With ωB97M-V//r2SCAN+rVV10, we obtain for the ligand transfer F* + AlCl(CH3)2 → Cl* + AlF(CH3)2, which hands Cl to a top Ga atom (originally bonded to 3 F and 2 O; already with 2 Cl in place of as many F) on (010) surface of fluorinated β-Ga2O3, 11.6 F atoms/nm² (in-plane supercell area: 1.37 nm2) (remark: not checked against measurements; the surface is metastable, as it has a lower form) an energy of the most strongly bound state found relative to the separated reactants of -2.87 eV. With r2SCAN-D4/SMD//B3LYP-D4, we obtain for the aqueous cleavage of the B-O bond of [B(OH)3-OSiH3]⁻ (a cluster model of borosilicate glass) by HF (3 further explicit waters, etchant at 1 mol/L, dissociative path) (remark: this method missed its lab check) a largest free energy barrier at 25 °C measured from the reactants or any preceding minimum of 36.7 kJ/mol and a lg(k/s⁻¹) per bond from Eyring theory at 25 °C and c(etchant) = 1 mol/L of 6.4. Calculations on the band of the antisymmetric C-H stretch of CH3 bonded to Al (2 modes per cell) at the reacting site after the step AlMe2(OiPr) → AlMe(OiPr)* + Me* on bare Mo(110) (1.1 nm² cell) with DFT-PBEsol (remark: the product may have lower forms) yield a mean length of the bonds involved in the stretch of 1.104 Å. Calculations on a lone Mg ad-atom directly on InP(110), with no layer in between with DFT-PBEsol (remark: the same calculation in r2SCAN+rVV10 missed its lab check on barriers; the adatom is metastable, as it's lower once it enters or rearranges the surface) yield a lowest hopping diffusion barrier of 0.711 eV and a ΔE_hop, second easiest direction of 1.166 eV. With DFT-HSE06, we obtain for In_Al near the a-Al2O3/a-InGa3Zn2O8 interface (6-coordinated site (all O) in amorphous Al2O3, 0.9 Å away from interface 1) (remark: one site in one model) a net spin magnetic moment in charge state 0 of 0.00 μB, a nearest-neighbour distance of the In atom (In–O), q = 0 of 2.014 Å and an IAO charge on the indium atom (q = 0) of 1.29 e. With DFT-r2SCAN, we obtain for an added Co atom in a-GeS2 (mean over the most stable site of each cell) (remark: not checked against measurements; a learned potential made the glass; the guest binds to a flaw of the glass in some cells; charge or spin leaves the guest in some cells) a trap level E_t − E_v (+/0) of 0.08 eV. With DFT-HSE06, we obtain for a Bi_Sn center in rutile SnO2 (total spin moment of 1 μB in the 0 charge state and 0 μB in the -1 charge state) a trap level E_t − E_v (0/-) of 2.50 eV and a trap depth E_c − E_t (0/-) of 0.36 eV. Calculations on the dissociation of adsorbed Ni(CO)4 into adsorbed Ni(CO)3 and CO on mixed Al/Ni-terminated NiAl(110) precovered with 12.8 aluminum atoms per nm² (periodic surface cell of 0.94 square nanometres) with RPBE//rev-vdW-DF2 (remark: this method puts whole depositions too far uphill; the surface itself rearranges; an adsorbed state may be short-lived) yield a reaction energy at infinite separation of the adsorbed species of -0.19 eV. Calculations on a nearest-neighbor P_Si–Zr_Si pair in α-quartz SiO2 (charge 0, spin 1/2, about C1 symmetry, nucleus: O with 1 Si at 1.63 Å, 1 P at 1.73 Å and 1 Zr at 2.76 Å, 1.73 Å from the atom with the most spin) with r2SCAN on HSE06 geometries (remark: this charge is never the stable one) yield a ¹⁷O quadrupole coupling constant of -5.64 MHz and a ∫(ρ↑ − ρ↓) dV over the atom's Voronoi cell of 0.172 electrons. With DD-PBE0 on r2SCAN geometries, we obtain for amorphous silicon oxycarbide with 9% C and without H, containing one interstitial Ni atom (charge state q = +1, electron chemical potential at midgap, average over the cells' most stable sites) (remark: not checked against measurements; the glass is a bond-switching model) a solution energy relative to a free Ni atom of -1.84 eV. Calculations on a Ge atom (bonded to 2 Si at 2.40 Å and 1 Ge at 2.58 Å; 2.1 Å from the defect's centre; 2.1 Å into the Si0.5Ge0.5 from the interface) at a Ge vacancy (charge 0; 0.7 Å into the Si0.5Ge0.5 from the interface) in a stack of Si0.5Ge0.5 grown pseudomorphically on Si(001) with PBEsol ΔSCF on HSE06 geometries (remark: atoms' shifts narrowly missed their lab check; one small model of the interface; includes a wider rearrangement of the stack; atoms move off their sites) yield a defect-induced shift in the Ge 2p binding energy of the same atom of -0.19 eV, an initial-state contribution to the Ge 2p core-level shift relative to the same atom without the defect of 0.08 eV and a contribution of final-state screening to the germanium 2p XPS shift compared with the same atom without the defect of -0.27 eV. With DFT-r2SCAN, we obtain for the (110) face of VC in Fm-3m (slab thickness 16.1 Å, 1×1 surface unit cell, geometry optimized, interplanar distance at the cut 1.47 Å, mixed V/C termination on both faces, uppermost C atom) (remark: r2SCAN probably overstates the clean faces' magnetism; the slab has begun to turn into another phase) an outward relaxation relative to the bulk-terminated position of 0.04 Å, an in-plane shift Δr_∥ from the bulk lattice site of 0.00 Å, a Bader charge of -1.36 e and a shortest carbon-vanadium distance of 2.059 Å. Calculations on a nearest-neighbor Ca_Hf–Si_Hf pair in baddeleyite-type HfO2 (in the q = -2 charge state) with DFT-r2SCAN (remark: such values missed their lab check) yield an initial-state O 1s core-level binding energy shift relative to the pristine crystal for an atom 3.0 Å from the defect center (higher value of 2 inequivalent site types at that distance) of -0.02 eV, an O 1s XPS binding energy shift from the pristine host (initial-state approximation, one atom 3.1 Å away from the defect center) of -0.90 eV, an O 1s XPS binding energy shift from the pristine host (initial-state approximation, one atom 3.4 Å away from the defect center) of -0.75 eV, an O 1s XPS binding energy shift from the pristine host (initial-state approximation, one atom 3.7 Å away from the defect center) of -1.24 eV, an initial-state ΔE_B(O 1s), defective minus perfect crystal, for a single atom 3.8 Å from the defect centre (lower signed value of 2 site types there) of -0.77 eV and an initial-state O 1s core-level binding energy shift relative to the pristine crystal for an atom 3.8 Å from the defect center (higher value of 2 inequivalent site types at that distance) of -0.20 eV. Calculations on an O atom (bonded to 1 In and 3 Ga; to 1 In and 2 Ga without the defect; 3.08 Å from the defect) at interstitial H (charge -1; as a hydroxyl; nearest metals Ga at 2.4 Å, In at 2.5 Å, In at 2.6 Å, Ga at 3.1 Å and In at 3.2 Å) in amorphous In-Ga oxide (In:Ga = 1:1) with DFT-r2SCAN (remark: not checked against measurements; a learned potential made the glass; metals trap two of the electrons, and in HSE06 such forms are almost never as stable as charge +1; includes a lasting rearrangement of the glass; without the cell's charged background, about 0.2 eV higher per unit of positive charge; with the core hole its sign may differ) yield an initial-state contribution to the O 1s binding energy shift from the average over O atoms in the defect-free film of -0.20 eV and an O 1s binding energy shift in the initial-state approximation, relative to the same atom without the defect of -0.03 eV. Calculations on gaseous Hf(NEt2) (name: (diethylamido)hafnium) with binary-encounter-Bethe (BEB) theory on G0W0 levels//ωB97X-D3(BJ) (remark: not checked against measurements) yield a total ionization cross section at an incident electron energy of 8 eV of 1.57 Å², a total ionization cross section at an incident electron energy of 10 eV of 3.32 Å², a total ionization cross section at an incident electron energy of 12 eV of 4.90 Å², a total ionization cross section at an incident electron energy of 15 eV of 7.44 Å², a total ionization cross section at an incident electron energy of 20 eV of 11.9 Å² and a total ionization cross section at an incident electron energy of 30 eV of 17.5 Å². Calculations on the entrance-channel complex of the gas-phase Co(CO)3 + CH4 → CoH(CH3)(CO)3 oxidative addition (2S+1 = 2) with ωB97X-D3(BJ) yield an interatomic distance R(C-H) for the bond cleaved during the reaction of 1.12 Å, a Mayer bond index of the C-H bond that the reaction cleaves of 0.90, a Co–C separation for the bond created by the reaction of 2.41 Å, a bond order (Mayer) of the Co–C bond formed on going from reactants to products of 0.21, a Co–H separation for the bond created by the reaction of 1.95 Å and a bond order (Mayer) of the Co–H bond formed on going from reactants to products of 0.10. With DFT-r2SCAN, we obtain for an O atom (bonded to 1 In, 1 Ga and 1 Zn; 3.04 Å from the defect) at an O vacancy holding two H (charge +2; as one H on metal and a hydroxyl; the missing O was bonded to 1 In, 1 Ga and 1 Zn; nearest metals Zn at 1.9 Å, Ga at 2.1 Å, In at 2.9 Å, Ga at 3.3 Å and Ga at 3.3 Å) in amorphous In-Ga-Zn-O (In:Ga:Zn = 1:2:1) (remark: not checked against measurements; a learned potential made the glass; without the cell's charged background, about 0.2 eV higher per unit of positive charge; with the core hole its sign may differ) an initial-state contribution to the O 1s binding energy shift from the average over O atoms in the defect-free film of 0.59 eV and an O 1s binding energy shift in the initial-state approximation, relative to the same atom without the defect of 0.35 eV. Calculations on the reaction Ti(CH3NCH2)(N(CH3)2)3* → Ti(N(CH3)2)3* + CH3NCH2* on Si/Ti-terminated C54-TiSi2(131) (axes a < b < c) with RPBE//rev-vdW-DF2 yield a reaction barrier measured from the adsorbed reactant of 0.25 eV. With DFT-r2SCAN, we obtain for an In atom (bonded to 5 O; 2.62 Å from the defect) at an O vacancy holding two H (charge +2; as one H on metal and a hydroxyl; the missing O was bonded to 3 In; nearest metals In at 1.9 Å, In at 2.2 Å, In at 2.7 Å, In at 3.1 Å and In at 3.3 Å) in amorphous In-Zn oxide (In:Zn = 5:1) (remark: not checked against measurements; a learned potential made the glass; without the cell's charged background, about 0.2 eV higher per unit of positive charge; with the core hole its sign may differ) an initial-state contribution to the In 1s binding energy shift from the average over In atoms in the defect-free film of 0.00 eV and an In 1s binding energy shift in the initial-state approximation, relative to the same atom without the defect of 0.15 eV. Calculations on a Ga atom (bonded to 4 O; 3.64 Å from the defect) at interstitial H (charge -1; as a hydroxyl; nearest metals Ga at 2.5 Å, Zn at 2.5 Å, Zn at 2.6 Å, Ga at 2.7 Å and In at 2.9 Å) in amorphous In-Ga-Zn oxide (In:Ga:Zn = 1:3:2) with HSE06 on r2SCAN geometries (remark: such values missed their lab check; a learned potential made the glass; metals trap two of the electrons, and in HSE06 such forms are almost never as stable as charge +1; includes a lasting rearrangement of the glass; the sign means little, as η is near 1) yield a ⁷¹Ga quadrupolar coupling constant C_Q of -20.3 MHz. Calculations on the band of the Y-O stretch of O bonded to Mo and Y (mixed with the Mo-Cl stretch of Cl bonded to Mo; one mode per cell) at the reacting site after the step O-H* + MoO2Cl2 → O-MoO2Cl* + HCl on hydroxylated bixbyite Y2O3(111), with 3.1 bridging OH per nm² (1.9 nm² cell) with rev-vdW-DF2 (remark: such values missed their lab check in r2SCAN+rVV10; the product may have lower forms) yield a vibrational frequency in the harmonic approximation of 332 1/cm. With PBEsol ΔSCF on r2SCAN+rVV10 geometries, we obtain for an O atom (in a molecule with no bond to the surface; bonded to C and Al) of intact adsorbed AlMe2(OiPr) on 1 ML H(fcc)/Ru(0001) (adsorbed at a surface density of 0.99 × 10¹⁴ per cm²) (remark: not checked against measurements; at best metastable, as a reacted form is lower) a core-level O 1s binding-energy shift (relative to O bonded to C and Al in gaseous AlMe2(OiPr), after adding the adsorbate-free surface's work function) of -1.42 eV. Calculations on Ce on the Ge site in alpha-quartz GeO$_2$ with DD-RSH-CAM (remark: not checked against measurements) yield a lowest stable charge state of -1 e. With r2SCAN on r2SCAN+rVV10 geometries, we obtain for a C atom (bonded to H and 2 C; one of 5 alike) of intact adsorbed aniline on clean (10-10) surface of β-Si3N4 (adsorbed at a surface density of 0.76 × 10¹⁴ per cm²) (remark: at best metastable, as a reacted form is lower; a bond of the surface opens; less sure, as electrons probably drifted into a level that the hole pulls down) a Bader charge on core-ionised C, counting the hole's positive charge of -1.24 e and a change in adsorbate Bader electron population from the ground state to the core-hole state (overestimates electron transfer) of 0.24. With DFT-r2SCAN, we obtain for H_i defect in amorphous In-Mg oxide, cation ratio In:Mg = 5:1 (Fermi level at the conduction band edge, relative to ½H2) (remark: a learned potential made the glass; not checked against measurements; some of its traps are shallow in r2SCAN, and may ionise in a larger cell) a standard deviation of the formation energy over sites, charge state -1 of 0.35 eV. With r2SCAN+rVV10, we obtain for zinc-blende Zn0.67Mg0.33O doped with 8.33% Na on the cation sublattice and compensated by 4.17% vacancies on the O sublattice (fully relaxed, single Zn28Mg16Na4O46 SQS) a V per cation of 24.10 Å³. With DFT-r2SCAN, we obtain for a nearest-neighbor Al_Sc–V_O pair in bixbyite Sc2O3 (minimum-energy configuration at every charge state) (remark: the supercell may bias an open shell's anisotropy; not checked against measurements) a lowest principal value of the elastic dipole tensor for q = +1, E_F = E_VBM (positive = expansive) of -10.8 eV, an intermediate principal value of the elastic dipole tensor (positive = expansive) for charge state +1, Fermi level at the VBM of -7.9 eV and a largest eigenvalue of the defect force-dipole tensor at charge +1, with the Fermi level at the valence band edge (positive when the defect expands the lattice) of -5.3 eV. With HSE06 on r2SCAN geometries, we obtain for a Ga atom (bonded to 4 O; to 5 O without the defect; 3.90 Å from the defect) at an O vacancy with one H 2.1 Å away (charge -1; as H on metal; the missing O was bonded to 3 Ga; the metals nearest to the vacant site are Ga at 1.5 Å, Ga at 1.6 Å, Ga at 2.1 Å, Ga at 3.2 Å and Zn at 3.3 Å) in non-crystalline Ga-Zn oxide of metal composition Ga:Zn = 5:1 (remark: such values missed their lab check; a learned potential made the glass; metals trap two of the electrons; the sign means little, as η is near 1) a ⁷¹Ga quadrupolar coupling constant C_Q of -19.2 MHz. With a collision-limit estimate on PBE0-D3(BJ), we obtain for the gas-phase reaction HfCpCl3 → HfCpCl2 + Cl (remark: not checked against measurements) a log₁₀ of the upper-bound high-pressure-limit rate coefficient in s⁻¹ at 200 °C of -36.5, a log₁₀ of the upper-bound high-pressure-limit rate coefficient in s⁻¹ at 300 °C of -27.3 and a log₁₀ of the upper-bound high-pressure-limit rate coefficient in s⁻¹ at 400 °C of -20.8. Calculations on F loss from MoF5* to give MoF4* and F* on the Si-terminated (112) facet of tetragonal-phase MoSi2 already carrying 19.4 Mo adatoms per nm² (periodic surface cell of 1.24 square nanometres) with rev-vdW-DF2 (remark: this method missed its lab check on clean surfaces' barriers; the surface itself rearranges; an adsorbed state may be short-lived; it may split as it lands; the barrier may be far too high, as the top wasn't joined to the reactant; no saddle, as the path falls straight to the products; further bonds break past the saddle) yield a peak energy of the proposed reaction pathway with respect to the adsorbed reactant of 0.49 eV. With LAK on r2SCAN geometries, we obtain for an In atom (bonded to 5 O; 3.01 Å from the defect) at an O vacancy (charge 0; the missing O was bonded to 2 In and 1 Ga; nearest metals Ga at 1.7 Å, In at 1.9 Å, In at 2.4 Å, In at 3.0 Å and Ga at 3.1 Å) in non-crystalline In-Ga oxide of metal composition In:Ga = 2:1 (remark: such values missed their lab check, which had only other elements; a learned potential made the glass; the sign means little, as η is near 1) a ¹¹⁵In quadrupolar coupling constant C_Q of -209 MHz. Calculations on CH3F adsorbed on the Rh(100) surface with r2SCAN+rVV10//rev-vdW-DF2 (remark: the same calculation in rev-vdW-DF2 missed its lab check) yield a chemisorption or physisorption energy (negative if bound) of -0.36 eV and a ΔE_form with CH4, HF and H2 gases as the energy reference of 0.84 eV.